| Compound | Symmetry | Case | Functional | Remark | Result |
|---|---|---|---|---|---|
| InGaZnO4 quenched into the amorphous state at 270 K ps⁻¹ | - | Ga atom (with a share of the trapped electrons; neighbours O at 1.83, 1.86 and 1.89 Å; nearest metal In at 2.63 Å; 3.99 Å from the defect) at interstitial H (charge -1; as a hydroxyl; nearest metals Ga at 2.2 Å, Ga at 2.3 Å, Ga at 2.6 Å, Zn at 2.7 Å and Ga at 2.8 Å) | LAK ΔSCF on r²SCAN geometries | not checked against measurements; a learned potential made the glass; metals trap two of the electrons, and in HSE06 such forms are almost never as stable as charge +1; includes a lasting rearrangement of the glass; without the cell's charged background, about 0.2 eV higher per unit of positive charge | XPS chemical shift ΔEb of the Ga 2p level relative to its mean in the defect-free film -0.52 eV |
| an adlayer of CH3C on Al-terminated Al3Ta(110) | - | 1.4 nm² cell | RPBE//rev-vdW-DF2 | not checked against measurements; lies above a mixture of thinner and denser layers in rev-vdW-DF2 | average formation energy per adsorbate with respect to CH4 and H2 gases, 5.0 adsorbates/nm² 2.95 eV |
| gas-phase oxidative addition Ru(chd)(CO)2 + CH4 → RuH(CH3)(chd)(CO)2 | - | chd: 1,3-cyclohexadiene | transition-state theory with Eckart tunneling on ωB97M-V//ωB97X-D3(BJ) | this method missed its lab check on rates; may be far slower at low pressure | log10(k∞/k_coll) at 100 °C -12.5; log10(k∞/k_coll) at 200 °C -10.8; log10(k∞/k_coll) at 300 °C -9.6; log10(k∞/k_coll) at 400 °C -8.7 |
| the reaction CH3CH2OH* → CH3CH2O* + H* on Ir(111) precovered with 11.6 F per nm² | - | 1.03 nm² cell | RPBE//rev-vdW-DF2 | not checked against measurements | reaction energy for separately adsorbed reactants and products 0.62 eV |
| B4 ZnO | - | complex formed by In substituting for Zn and a Zn vacancy, charge +1, spin 1, about Cs symmetry, nucleus: O with 3 Zn at 2.00 to 2.02 Å, with the most spin, mean of 2 alike | DD-PBE0 on HSE06 geometries | - | ¹⁷O isotropic hyperfine coupling constant -26.0 MHz; anisotropic ¹⁷O hyperfine coupling constant b (A∥ = a + 2b) -62.6 MHz; ¹⁷O quadrupole coupling constant -13.2 MHz; spin-up minus spin-down electron count in the atom's Voronoi cell 0.855 electrons |
| second reaction intermediate for cleavage of the Si–N bond in Si(NH2)2F-NH2 (silicon nitride cluster model) by HF2⁻ in aqueous solution | - | 3 further explicit waters, etchant at 1 mol/L, associative path; at this point: adduct | ωB97M-V/SMD//B3LYP-D4 | - | Si-N WBO (bond to leaving group) 0.50; IAO charge on the central Si atom 1.86 e; intrinsic atomic orbital (IAO) charge of the departing nitrogen -0.79 e |
| diamond cubic Si | Fd-3m | complex formed by substitutional Ge and substitutional S, charge 0, atom: S with 3 Si at 2.36 to 2.39 Å and 1 Ge at 2.77 Å, part of the defect | HSE06 ΔSCF on r²SCAN geometries | such values missed their lab check, which had only other elements; one k-point can split like atoms by about 0.3 eV; less sure, as charge may have moved towards the hole | S 2p XPS chemical shift vs. S on the Si site (q = 0) -0.08 eV |
| on Rh(111), the step SiH2OC(CH3)(CHC(CH3)(O))(a) → acac(a) + SiH2(a) | - | acac: acetylacetonate | harmonic transition-state theory on optB88-vdW//rev-vdW-DF2 | the same calculation in rev-vdW-DF2 missed its lab check on barriers; a bond is so stretched that an adsorbate may be little more than its pieces; only an estimate, as no saddle converged; a reactant or product has no intact minimum | log10 of the reverse reaction rate per site in s⁻¹ at unit coverages and 300 °C 6.5 |
| an isolated pair of neutral Fe and I atoms | - | lowest electronic state found, relative to the separate atoms | scalar-relativistic ωB97M-V | not checked against measurements | two-body interaction energy at 2.2 Å separation -2.126 eV |
| amorphous In-Ga-Zn oxide (In:Ga:Zn = 1:1:4) | - | Ga atom (bonded to 4 O; 2.48 Å from the defect) at interstitial H (charge +1; as a hydroxyl; nearest metals Zn at 2.3 Å, Ga at 2.5 Å, Zn at 2.5 Å, In at 2.6 Å and Zn at 2.9 Å) | LAK on r²SCAN geometries | such values missed their lab check; a learned potential made the glass; includes a lasting rearrangement of the glass | nuclear quadrupole coupling constant C_Q of ⁷¹Ga 8.2 MHz |
| a Si dangling bond (backed by two Si and one Ge) with added H near the interface of HfO2/SiO2 on Si0.5Ge0.5(001) strained to Si | - | 0.6 Å into the Si0.5Ge0.5 from interface 4, the lower (001) face of Si0.5Ge0.5 against SiO2 | HISS | one site in one model; shallow levels aren't counted; a lower structure may be missing | equilibrium defect charge state across the full band gap of Si0.5Ge0.5 0.00 e |
| the gas-phase reaction Cu(Me-amd) + H2O → Cu(OH) + HMe-amd | - | Me-amd: N,N'-dimethylacetamidinato | CCSD(T)//PBE0-D3(BJ) | not checked against measurements; a large T1 diagnostic | heat of reaction at 298 K (ΔH, negative if exothermic) 60.2 kJ mol⁻¹ |
| amorphous Al2O3 with 7.2 OH/nm² | - | reaction O-H* + SiMe2Cl2 → O-SiMe2Cl* + HCl (SiMe2Cl2 = dichlorodimethylsilane), in-plane cell area 1.11 nm² | r²SCAN+rVV10 | this method missed its lab check on barriers; one patch of a glass that a learned potential made; the slab has a lower form | energy barrier with respect to the adsorbed state 0.02 eV; ΔE‡ relative to the separated reactants -0.92 eV |
| gaseous HfF(NH2) | - | name: amidofluorohafnium | ωB97M-V without VV10//ωB97X-D3(BJ) | the spin-orbit correction may lower a closed shell slightly too much | permanent dipole moment (PDM) 2.40 D |
| formation of SiH2I and CH3I from SiH2I2 and CH3 via gas-phase abstraction | - | - | collision-limit rate theory on PW6B95-D3(BJ)//ωB97X-D3(BJ) | no saddle was found, and the real rate may be far lower; a second search found a slower path, over a saddle | log10 of an upper bound on the high-pressure-limit rate coefficient in cm³ molecule⁻¹ s⁻¹ at 100 °C -17.4; log10 of an upper bound on the high-pressure-limit rate coefficient in cm³ molecule⁻¹ s⁻¹ at 200 °C -15.6; log10 of an upper bound on the high-pressure-limit rate coefficient in cm³ molecule⁻¹ s⁻¹ at 300 °C -14.4; log10 of an upper bound on the high-pressure-limit rate coefficient in cm³ molecule⁻¹ s⁻¹ at 400 °C -13.5 |
| the aqueous cleavage of the Si-O bond of SiH2(OH)-OSiH3 (a cluster model of hydrogen silsesquioxane) by water | - | 3 further explicit waters, in pure water, associative path | ωB97M-V/SMD//B3LYP-D4 | this method missed its lab check; the change with temperature is unreliable | Gibbs energy of activation at 80 °C taken as the largest increase from the reactants or any preceding minimum 96.6 kJ mol⁻¹; base-10 logarithm of the per-bond Eyring rate (s⁻¹) in neat water at 80 °C -1.4; Gibbs energy of activation at 160 °C taken as the largest increase from the reactants or any preceding minimum 111.5 kJ mol⁻¹; base-10 logarithm of the per-bond Eyring rate (s⁻¹) in neat water at 160 °C -0.5 |
| the reaction Ir(C2H4)(Cp)* → Ir(Cp)* + C2H4* on Si-terminated IrSi(011) (axes b < a < c) | - | - | rev-vdW-DF2 | this method missed its lab check | forward barrier Ea,fwd, referenced to the adsorbed reactant 0.60 eV |
| Mg + Br system (two neutral atoms in free space) | - | lowest state identified, spin-unrestricted SCF | scalar-relativistic r²SCAN | the basis may hold a barely bound electron too tightly | number of unpaired electrons (nα − nβ) at r = 0.6 Å 1 |
| a-InGaZnO (In:Ga:Zn = 4:1:1) | - | In atom (with a share of the trapped electrons; neighbours O at 2.12, 2.16, 2.21 and 2.24 Å; nearest metal Ga at 2.77 Å; 2.04 Å from the defect) at an O vacancy (charge 0; the missing O was bonded to 2 In, 1 Ga and 1 Zn; nearest metals Ga at 1.3 Å, In at 2.0 Å, In at 2.4 Å, Zn at 2.5 Å and In at 3.5 Å) | LAK ΔSCF on r²SCAN geometries | not checked against measurements; a learned potential made the glass | XPS chemical shift ΔEb of the In 3d level relative to its mean in the defect-free film -0.38 eV |
| O(2×2)/Ru(0001) surface with hcp-site O at 1/4 ML coverage | - | C atom (bonded to 3 H and N; one of 3 alike) of intact adsorbed AlH3(NMe3), adsorption density 0.99 nm⁻² | r²SCAN ΔSCF on r²SCAN+rVV10 geometries | its lab check passed, but had no case like this; at best metastable, as a reacted form is lower; the hole is probably overscreened in this small cell | C 1s core-level binding energy relative to EF (calibrated against one experimental peak) 285.75 eV |
| non-crystalline SiCN hydrogenated to 21 at.% H (cell formula Si46N32C26H28) | - | reaction Si-N + H2O → Si-OH + H-N of one molecule with one Si-N bond, at one 1.79 Å bond picked as typical, with the attacked Si bonded to 3 N and 1 C, and the leaving N to 3 Si at angles of 116° and 120° to the bond, in the product | r²SCAN+rVV10 | the glass is a bond-switching model; the attacked bond doesn't fully break | Bader charge on the attacked Si atom 3.02 e; net atomic charge of the leaving N from Bader analysis -2.04 e; Bader charge q of the O from the incoming molecule -1.42 e; Bader charge of the transferred hydrogen 0.46 e |
| gas-phase dissociative electron attachment e⁻ + SiMe3(OPh) → SiMe3 + OPh⁻ | - | - | r²SCAN-D4//ωB97X-D3(BJ) | not checked against measurements | minimum energy thermochemically required for the reaction at 0 K 1.87 eV |
| monoclinic (P21/c) Hf0.5Zr0.5O2 with Gd on 6.25% of the cation sites and compensating vacancies on 1.56% of the O sites | - | clamped to the polar phase's (001) plane at +3% biaxial strain, in its own lowest orientation, one quasi-random Hf15Zr15Gd2O63 cell | LDA | not checked against measurements | average clamped static dielectric constant 18.5; static relative permittivity perpendicular to the film, strain fixed, long and twofold axes in-plane 20.3; average high-frequency dielectric constant ε∞ 5.04; smallest principal component of the clamped static dielectric tensor 16.1; intermediate principal static κ at fixed strain 19.1; highest principal static k value at fixed strain 20.3 |
| surface reaction SiClN(CH3)2(a) → N(CH3)2(a) + SiCl(a) over Si-terminated PtSi(011) (axes b < a < c) | - | - | harmonic transition-state theory on r²SCAN+rVV10//rev-vdW-DF2 | the same calculation in rev-vdW-DF2 missed its lab check on barriers | lg(k_fwd/s⁻¹) at 200 °C 5.9; lg(k_fwd/s⁻¹) at 300 °C 7.2; lg(k_fwd/s⁻¹) at 400 °C 8.1; log10 of the reverse reaction rate per site in s⁻¹ at unit coverages and 300 °C 6.2 |
| 4H-SiC | P6_3mc | Au substituting for C, 4H, hex. C site, net charge +1, 1E+20 defects/cc, excl. free-carrier scattering, orientation avg. | PBEsol (partly with r²SCAN force constants) + T-matrix and Boltzmann transport | the same calculation in r2SCAN missed its lab check on dopants that give free carriers; from a small supercell, whose images affect the defect strongly | lattice thermal conductivity κL at 300 K in the mass-only approximation for defect scattering 124 W m⁻¹ K⁻¹ |
| Ba-substituted polar orthorhombic HfO2 with Ba on 3.12% of cation sites and 1.56% of the O sites vacant to compensate it | - | (001) film with εxx = εyy = +3% in the film plane, one quasirandom Hf31BaO63 supercell, monodomain, index 1 for the long axis, index 3 for the polarization direction relative to fluorite | r²SCAN+rVV10 | not checked against measurements | piezoelectric stress coefficient e33 -3.12 C/m2; piezoelectric stress coefficient e31 -5.51 C/m2; piezoelectric stress coefficient e32 -3.01 C/m2; piezoelectric stress coefficient e15 -0.94 C/m2; piezoelectric stress coefficient e24 0.05 C/m2 |
| bare Mo(110) surface | - | TaCl5 adsorbed on a full inhibitor layer of (dimethylamino)trimethylsilane (bound by SiMe3(NMe2) → SiC5H14N* + ½ H2; 2.0 per nm²), 1.54 nm² surface unit cell, gas-phase pressure of 10 Pa | transition-state theory on r²SCAN+rVV10 | not checked against measurements; with estimated vibrations | lg θeq for molecular adsorption at 400 °C, with no reactions considered -6.1 |
| Br2 adsorbed on bare TiN(100) | - | coverage 0.86 per nm², reacted: split into 2 × Br (on Ti), 1 Br-Br bond opened | RPBE | the same calculation in r2SCAN+rVV10 missed its lab check | adsorption energy of the reacted state relative to the gas-phase molecule (negative if exothermic) -3.78 eV |
| solid Mo(C5H4tBu)2Br2 | - | crystal of discrete molecules, P21212, 2 f.u. per primitive cell | rev-vdW-DF2 | this method missed its lab check on differences between like compounds | ΔZPE of sublimation -2.9 kJ mol⁻¹ |
| aqueous equilibrium [HfCl(OH)(H2O)6]²⁺ + Cl⁻ + H⁺ ⇌ [HfCl2(H2O)5]²⁺ + 2 H2O | - | - | ωB97M-V/SMD//B3LYP-D4 with 12 explicit outer waters plus a DLPNO-CCSD(T) correction found without them | not checked against measurements, and ωB97M-V/SMD's mean absolute error on binding constants is 1.8 log units | log K at 25 °C 1.3 |
| an O vacancy near the interface of amorphous SiO2 on amorphous InGaZnO4 | - | 0.8 Å into the amorphous InGaZnO4 from interface 1, at a site bonded to 1 Ga + 1 In + 1 Si | HSE06 | one site in one model; a metastable level; the glass itself may hold the carrier; this method missed its lab check; includes rebonding | vertical trap level ET − EV(a-InGaZnO4) for charge 0 → +1 0.69 eV; structural relaxation energy after vertical charging, q = 0 to q = +1 1.92 eV; mass-weighted distortion ΔQ (+1/0) 24.1 amu^½ Å |
| gas-phase reaction TaH2 → TaH + H | - | - | CCSD(T)//PBE0-D3(BJ) | not checked against measurements; spin-orbit coupling is treated only roughly; a ground state's spin is unsure; the program warned about an electronic state | bond dissociation enthalpy, ΔH_298 287.4 kJ mol⁻¹ |